{"compound": "HfZrO4 (HZO)", "space_group": "Pc", "system": "lanthanum–vacancy defect pair (La_Hf–Va_O), polar orthorhombic phase, Hf and Zr in alternate (001) planes, charge -2, spin 1/2, on the O site with 2 Hf and 1 Zr at a mean 2.11 Å, about C1 symmetry, nucleus: O with 2 Hf at 2.12 to 2.23 Å and 2 Zr at 2.17 to 2.19 Å, 2.19 Å from the atom with the most spin", "method": "HSE", "isotropic ¹⁷O hyperfine coupling a [MHz]": -5.83, "axial ¹⁷O hyperfine coupling b (A∥ = a + 2b) [MHz]": -4.49, "quadrupole coupling eQVzz/h of ¹⁷O [MHz]": 1.02, "field-gradient asymmetry η": 0.85, "net spin on the atom (in its Voronoi cell) [electrons]": 0.058, "net s spin on the atom (in its PAW sphere) [electrons]": 0.001}
{"compound": "baddeleyite-type hafnium oxide", "system": "silicon–silicon defect pair (Si_Hf–Si_Hf), charge -1, spin 1/2, about C1 symmetry, nucleus: O with 3 Hf at 2.11 to 2.21 Å, 2.59 Å from the atom with the most spin", "method": "r2SCAN on HSE06 geometries", "remark": "this charge is never the stable one; in a test radical the isotropic part was over 25% off the all-electron value", "isotropic ¹⁷O hyperfine coupling a [MHz]": -43.5, "axial ¹⁷O hyperfine coupling b (A∥ = a + 2b) [MHz]": -6.72}
{"compound": "monoclinic zirconia", "space_group": "P21/c", "system": "nitrogen–yttrium defect pair (N_O–Y_Zr), charge +1, spin 1/2, on the O site with 3 Zr at a mean 2.09 Å, about C1 symmetry, nucleus: O with 3 Zr at 2.07 to 2.12 Å, 2.71 Å from the atom with the most spin", "method": "PBEsol on HSE06 geometries", "isotropic ¹⁷O hyperfine coupling a [MHz]": -8.38, "axial ¹⁷O hyperfine coupling b (A∥ = a + 2b) [MHz]": -5.91, "quadrupole coupling eQVzz/h of ¹⁷O [MHz]": -0.84, "net spin on the atom (in its Voronoi cell) [electrons]": 0.037}
{"compound": "α-alumina", "space_group": "R-3c", "system": "carbon–silicon defect pair (C_Al–Si_Al), charge +1, spin 1/2, about C3 symmetry, nucleus: O with 1 C at 1.39 Å and 3 Al at 1.97 to 2.17 Å, 1.39 Å from the atom with the most spin, mean of 3 alike", "method": "r2SCAN on HSE06 geometries", "remark": "in a test radical the isotropic part was over 25% off the all-electron value", "isotropic ¹⁷O hyperfine coupling a [MHz]": -22.4, "axial ¹⁷O hyperfine coupling b (A∥ = a + 2b) [MHz]": -13.6}